Simulation summary

DD-r2SCAN predicts that the (C$_{\mathrm{Si}}$–C$_{\mathrm{Si}}$) defect complex in beta-silicon nitride (total magnetization (μB): 1 for q = -1, 0 for q = -2, metastable minimum for q = -2) (remark: one charge is never the lowest (negative U)) has a (2−/−) level relative to the valence band maximum of 5.29 eV and a (2−/−) level's depth below the conduction band minimum of 1.66 eV.
HSE06 on r2SCAN geometries predicts that an O atom (bonded to 4 Zn; 3.81 Å from the defect) at interstitial H (charge +1; as a hydroxyl; nearest metals Zn at 2.4 Å, Zn at 2.4 Å, Zn at 2.6 Å, Zn at 2.6 Å and In at 2.6 Å) in amorphous InZnO_x (In/Zn = 1/3) (remark: such values missed their lab check; a learned potential made the glass) has a NQCC C_Q for ¹⁷O of -2.15 MHz.
DFT-HSE06 gives the (F$_{\mathrm{O}}$–La$_{\mathrm{Hf}}$) defect complex in ordered Hf$_{0.5}$Zr$_{0.5}$O$_2$ (Pc) (polar orthorhombic phase, Hf and Zr in alternate (001) planes, charge +1, spin 1/2, on the O site with 1 Hf and 2 Zr at a mean 2.11 Å, about C1 symmetry, nucleus: O with 1 O at 2.07 Å, 1 Hf at 2.10 Å, 1 Zr at 2.11 Å and 1 La at 2.32 Å, with the most spin) (remark: a lower, rearranged state exists) an isotropic ¹⁷O HFCC of -61.0 MHz, an electron–nuclear dipolar coupling constant T for ¹⁷O (A∥ = A$_{iso}$ + 2T) of -85.4 MHz, an eQV_zz/h at the ¹⁷O nucleus of -8.86 MHz, a η$_Q$ of 0.38, a net spin within the atom's Voronoi cell of 0.518 electrons and a s-orbital spin population in the atom's PAW sphere of 0.011 electrons.
r2SCAN+rVV10 gives the band of the Ru-O stretch of O bonded to C and three Ru (2 modes per cell) at the reacting site after the step MeOH → OMe* + H* (MeOH dissociates at a bond to H) on Ru(0001) + 1/4 ML O (hcp hollows, 2×2) (computational cell 1.0 nm² in area) (remark: such values missed their lab check in r2SCAN+rVV10; the product may have lower forms) a lowest harmonic normal-mode frequency within the band of 332 cm-1 and a maximum harmonic wavenumber among the band's modes of 341 cm-1.
PBEsol on HSE06 geometries predicts that the (Sc$_{\mathrm{Hf}}$–Ta$_{\mathrm{Hf}}$) defect complex in monoclinic hafnia (charge -1, spin 1/2, about C1 symmetry, nucleus: Hf with 7 O at 2.01 to 2.27 Å, 4.01 Å from the atom with the most spin) (remark: hardly checked against measurements for such a metal; the isotropic part lacks core polarization) has an isotropic hyperfine coupling constant of ¹⁷⁷Hf of 5.65 MHz and an axial part (A∥ − A$_{iso}$)/2 of the ¹⁷⁷Hf hyperfine tensor of 0.36 MHz.
HSE06 on r2SCAN geometries predicts that an O atom (bonded to 1 In and 2 Ga; to 1 In and 1 Ga without the defect; 2.79 Å from the defect) at an O vacancy (charge +2; the missing O was bonded to 4 Ga; nearest metals Ga at 2.2 Å, Ga at 2.3 Å, Ga at 3.1 Å, Ga at 3.1 Å and Ga at 3.1 Å) in amorphous InGaO_x (In/Ga = 1/5) (remark: such values missed their lab check; a learned potential made the glass; includes a lasting rearrangement of the glass) has a NQCC C_Q for ¹⁷O of 6.84 MHz.
HSE06 on r2SCAN geometries gives an In atom (bonded to 6 O; to 5 O without the defect; 2.47 Å from the defect) at interstitial H (charge +1; as a hydroxyl; nearest metals In at 2.5 Å, In at 2.6 Å, In at 2.7 Å, In at 2.7 Å and Ga at 3.2 Å) in amorphous InGaO_x (In/Ga = 2/1) (remark: such values missed their lab check, which had only other elements; a learned potential made the glass) a ¹¹⁵In quadrupolar coupling constant C_Q of 268 MHz.
r2SCAN+rVV10 gives an O atom (bonded to H and O; donating an H bond to O) of intact adsorbed H2O2 on bare (101) surface of anatase TiO$_2$ (adsorbate coverage of 0.86 per nm²) a bonded O–H distance of 0.99 Å, a r(O-O) of 1.44 Å, a r(H···O) as hydrogen-bond donor of 1.79 Å and a height relative to the topmost heavy atom of the surface before adsorption of 1.9 Å.
DFT-r2SCAN gives Mg on Ga's site next to O on As's site in zinc-blende GaAs (F-43m) (charge 0, atom: As with 3 Ga at 2.42 to 2.43 Å and 1 Mg at 2.60 Å, 2.6 Å from the defect) a QTAIM atomic charge of As in the ground state of -0.90 e and a Bader charge difference Δq of As (defective minus pristine crystal) of -0.23 e.
rev-vdW-DF2 gives the band of the O-H stretch of hydrogen-bonded OH bonded to Ga and In (one mode per cell) at the reacting site after the step O-H* + AlMe3 → O-AlMe2* + CH4 on amorphous InGaZnO4 with 6.9 OH per nm² (1.2 nm² cell) (remark: such values missed their lab check in r2SCAN+rVV10; one small patch, and a learned potential made the glass; the product may have lower forms) an ω$_{harm}$ of 3286 cm-1.
LAK on r2SCAN geometries gives a Zn atom (bonded to 4 O; 2.38 Å from the defect) at interstitial H (charge +1; as a hydroxyl; nearest metals Zn at 2.3 Å, Zn at 2.4 Å, Zn at 2.5 Å, Zn at 2.5 Å and Zn at 2.8 Å) in amorphous InZnO_x (In/Zn = 1/5) (remark: such values missed their lab check; a learned potential made the glass) a ⁶⁷Zn quadrupole coupling constant (C_Q) of 21.5 MHz.
HSE06 on r2SCAN geometries predicts that InAlP2 (P-4m2) with Sn on 6.25% of the In sites (6.8×10²⁰ cm⁻³) (ordered alloy, periodic array of neutral dopants, at the undoped r2SCAN lattice, no spin-orbit coupling) (remark: not checked against measurements; a negative gap means that bands overlap; its carriers are neither clearly free nor bound) has a calculated occupied–unoccupied gap of the doped cell on the sampled k-grid of -0.010 eV.
rev-vdW-DF2//r2SCAN+rVV10 gives the ligand transfer F* + Ga(CH3)3 → CH3* + GaF(CH3)2, which hands CH3 to a top Zr atom (originally bonded to 6 F) on β-ZrF4(100) (1.54 nm² cell) (remark: r2SCAN+rVV10 missed its lab check on barriers; a higher saddle may lie on the way; a lower path may exist) an activation energy from the adsorbed state of 0.17 eV, a transition state energy with respect to the separated reactants of -0.48 eV and a reverse activation barrier relative to the adsorbed products of 0.17 eV.
DFT-PBEsol predicts that triangular Co islands of 6 atoms on the (0001) surface of cobalt (Co) (P6$_3$/mmc) (no reconstruction, monatomic height, on regular lattice sites, (6×6) surface cell, bounded by A-type (square microfacet) and B-type (triangular microfacet) steps, respectively) (remark: not checked against measurements; includes the corners and the periodic images) has an energy difference between A-step and B-step islands (E$_A$ − E_B) of 281 meV and an A-step minus B-step island energy, normalised by the perimeter length in interatomic spacings of 27.0 meV.
rev-vdW-DF2 gives Pd in place of one Si atom in the top plane of the Mo/Si-terminated tetragonal MoSi2(110) surface a height of the palladium atom over the uppermost atoms of the pristine surface of 0.37 Å, a Pd displacement from the ideal lattice site of 0.37 Å, a Pd–Si nearest-neighbour distance of 2.64 Å, a Pd–Mo nearest-neighbour distance of 2.65 Å, an atoms-in-molecules (AIM) charge of palladium of -0.46 e and a maximum displacement of the host atoms of 0.04 Å.
LAK on r2SCAN geometries predicts that an O atom (bonded to 1 Ga and 2 Zn at 1.80 to 1.90 Å) in amorphous Ga-Zn oxide (Ga:Zn = 2:1) (defect-free, quenched sample 4) (remark: such values missed their lab check; a learned potential made the glass) has a NQCC C_Q for ¹⁷O of 4.97 MHz.
DFT-HSE06 predicts that the (Cl$_{\mathrm{O}}$–Ge$_{\mathrm{Al}}$) defect complex in alpha-aluminum oxide (R$\bar{3}$c) (charge +1, spin 1/2, about C1 symmetry, nucleus: O with 3 Al at 1.83 to 1.97 Å and 1 Ge at 2.01 Å, 2.01 Å from the atom with the most spin) (remark: this charge is never the stable one) has a smallest-magnitude principal value of the ¹⁷O hyperfine tensor of -108 MHz, a ¹⁷O HFC principal value A$_{ii}$ (second largest in magnitude) of -108 MHz, a ¹⁷O A-tensor eigenvalue of largest magnitude of -174 MHz and a core-polarization contribution to the ¹⁷O isotropic hyperfine coupling constant of 16.4 MHz.
RPBE on rescaled r2SCAN geometries predicts that O at a vacancy trap on the N sublattice of Nb$_4$N$_3$ (I4/mmm) (energetically preferred inequivalent N site, O surrounded by 6 Nb, with vacancy formation, μ(O) set by H$_2$O giving off H$_2$, removed N relative to the element) (remark: not checked against measurements) has a solution energy without ZPE correction of 1.08 eV and an impurity solution energy after r2SCAN zero-point correction of 0.86 eV.
DFT-r2SCAN predicts that the recoil ejection of F from the surface of pristine Al(111) after an uptake of 29.0 F atoms nm⁻² (outermost F atom with 2 F-Al bonds to the surface, recoil along the outward surface normal, 0.83 nm² cell, 0 K) has a pre-kick mean F-Al bond length to the surface of 1.82 Å, a pre-kick Bader charge of the kicked F of -0.85 e and an avg. Bader charge (bonded Al neighbors, pre-kick) of 2.55 e.
r2SCAN molecular dynamics gives one impact of a neutral 15 eV Ar atom on bare Ge(100), with buckled dimers (p(2×2)) (incident along the normal, aimed at a point 0.1 Å from the middle of the widest gap between the top atoms, on a line that passes 1.88 Å from Ge 1.6 Å below the top and 0.26 Å from Ge 3.0 Å below the top, slab at 0 K, depths below the host's highest atom, negative above it) (remark: one trajectory, not a mean) a kinetic energy of the target slab 220.3 fs into the simulation of 1.63 eV and a kinetic energy of the target slab 556.3 fs into the simulation of 3.04 eV.
PBEsol on rescaled r2SCAN geometries predicts that cleavage along a (111) plane doped with Ru at Cu sites in copper (Cu) (Fm$\bar{3}$m) (ruthenium sheet concentration 18.09/nm², equivalent to 1 in each primitive planar cell, neutral supercell, split at an interlayer distance of 2.06 Å) (remark: not checked against measurements; may be of another magnetic state) has a change in unrelaxed cleavage energy per Ru atom with respect to the pristine crystal of 0.22 eV, a rigid-block cohesive strength estimated at the separation of maximum traction in r2SCAN of 29.8 GPa and a peak traction change Δσ$_{max}$/σ$_{max}$,0 relative to the pure crystal (estimated at the r²SCAN peak opening) of 25.8 %.
binary-encounter-Bethe (BEB) theory on G0W0 levels//ωB97X-D3(BJ) gives gaseous V(SiH3)3 (name: tris(silyl)vanadium) (remark: not checked against measurements) a total ionisation cross section σ$_{ion}$ for 50 eV electrons of 20.2 Å², a total ionisation cross section σ$_{ion}$ for 70 eV electrons of 20.2 Å², a total ionisation cross section σ$_{ion}$ for 100 eV electrons of 18.8 Å², a total ionisation cross section σ$_{ion}$ for 200 eV electrons of 14.1 Å², a total ionisation cross section σ$_{ion}$ for 500 eV electrons of 8.00 Å² and a total ionisation cross section σ$_{ion}$ for 1000 eV electrons of 4.78 Å².
ωB97M-V/SMD//B3LYP-D4 with 12 explicit outer waters gives the reaction of [Zr(OH)$_4$(H$_2$O)$_2$] with C$_4$H$_7$NO$_4$ in water to give [Zr(C$_4$H$_5$NO$_4$)(OH)$_2$(H$_2$O)$_2$] and 2 H$_2$O (ligand, in any protonation state: L-aspartate) (remark: not checked against measurements, and ωB97M-V/SMD's mean absolute error on binding constants is 2.5 log units) a log K at 25 °C of 7.7 and a ΔG°_rxn(25 °C) of -44.0 kJ mol⁻¹.
r2SCAN+rVV10 gives O-deficient orthorhombic Pca2_1 ZrO$_2$ with uncompensated vacancies on 1.56% of the O sites ((111) thin film, ε$_{biaxial}$ = -2%, Zr$_{32}$O$_{63}$ supercell, coherent switching by interchange of the polar and spacer layers) (remark: not checked against measurements) a polarisation switching barrier of 33.1 meV per formula unit, an energy difference between the reversed and initial states at fixed dopant positions of 7.8 meV per formula unit, a half of the polarisation reversal 2P_s along the c-axis of 58.9 μC cm⁻² and an out-of-plane spontaneous polarization of 35.2 μC cm⁻².